Simulation summary

Task: estimate the DFT-LDA result for C2 Ni1 Y1 (space group Amm2) (remark: doubtful: it includes the strain energy of another functional's geometry).
Answer: E_form -0.41 eV/atom

Task: estimate the PET-OMAD-S (machine-learned potential) result for ordered Mg0.75Hg0.25Te (space group P-43m).
Answer: orientation-averaged phonon thermal conductivity at 300 K 1.327 W m⁻¹ K⁻¹ and mean phonon thermal conductivity κph at 300 K, excluding phonon-isotope scattering 1.342 W m⁻¹ K⁻¹

Q: What does optB88-vdW give for B11 TiAg (space group P4/nmm) (remark: without LO-TO splitting)?
A: The highest-frequency Γ mode without LO–TO splitting is 297 1/cm.

Q: What does GGA-PBEsol give for H5 K2 Ti1 (space group P4/mmm)?
A: The ρ_calc is 1.591 g cm⁻³, the mean nearest-neighbor separation is 2.094 Å, the lattice constant a is 6.141 Å, the lattice parameter c is 3.627 Å and the ⟨dNN⟩ (Ti site, 6-fold coordination) is 1.844 Å.